{"compound": "ScInGaN3", "space_group": "P3m1", "method": "DFT-r2SCAN", "formation energy per atom [eV atom⁻¹]": -0.74}
{"compound": "rhombohedral Na2SrSnCl6", "space_group": "R3", "method": "DFT-PBEsol", "formation energy per atom [eV atom⁻¹]": -1.81}